Simulation summary

compound & symmetry & case & functional & remark & fault energy [mJ/m²] \\
\hline
InSb & F-43m & intrinsic stacking fault on (111), under 2% tensile biaxial strain in the plane & PBEsol on r2SCAN geometries & not checked against measurements & 41.6 \\
GaSb & F-43m, No. 216 & (110) APB with an in-plane rigid-body translation, laterally displaced from the ideal structure & PBEsol on r2SCAN geometries & not checked against measurements & 511 \\
(111) planar fault of intrinsic type in a random face-centered cubic Cu0.917Ni0.083 alloy & - & without solute segregation & PBEsol on r2SCAN geometries & the same calculation in r2SCAN missed its lab check & 62.1 \\
BeSe & F-43m & inclusion of four hexagonally stacked layers on (111), both faces together & LDA on r2SCAN geometries & not checked against measurements & 61.7 \\
Si & Fd-3m, No. 227 & intrinsic stacking fault (ISF) on (111), 2% biaxial tensile strain in the plane & PBEsol on r2SCAN geometries & not checked against measurements & 60.2 \\
GaN & P63mc, No. 186 & I_1 stacking fault on (0001), free-electron density of 2×10²⁰ /cm³ & LDA on r2SCAN geometries & not checked against measurements & 16.9 \\
Pt3Ti & Pm-3m, No. 221 & (111) superlattice intrinsic stacking fault, R = 1/3[-1-12] & LDA on r2SCAN geometries & the same calculation in r2SCAN missed its lab check & -61.7 \\
Be & P63/mmc, No. 194 & coherent (10-11) twin boundary & RPBE on r2SCAN geometries & not checked against measurements & 422 \\
GaP & F-43m, No. 216 & intrinsic stacking fault (ISF) on (111), biaxially compressed by 2% in the plane & LDA on r2SCAN geometries & not checked against measurements & 22.9 \\
InAs & F-43m, No. 216 & APB on (110), after in-plane rigid-body translation from the ideal structure, 3% compressive strain normal to the plane, including work against the constant stress & LDA on r2SCAN geometries & not checked against measurements & 379 \\
GaAs & F-43m, No. 216 & intrinsic stacking fault (ISF) on (111), 2% biaxial tensile strain in the plane & LDA on r2SCAN geometries & not checked against measurements & 67.2 \\
ZnO & P63mc, No. 186 & prism-plane stacking fault with (11-20) fault plane, R = 1/2[1-101] & DFT (r2SCAN) & not checked against measurements & 522 \\